With r2SCAN+DMFT at 600 K with no U on the anions, paramagnetic, from the conductivity under 0.5 eV, we obtain for orthorhombic Sr3Ni7N4 (#71) a plasma energy of the conductivity under 0.5 eV by DMFT of 2.94 eV.